Computed values

Crystal & Symmetry & Case & Method & DOS within ~0.4 eV of E_F [states/eV per atom] \\
\hline
Hf₂S₂SeTe & #1 & neutral Li interstitial defect, 24-atom supercell & r²SCAN+D3(BJ)-ATM & 0.263 \\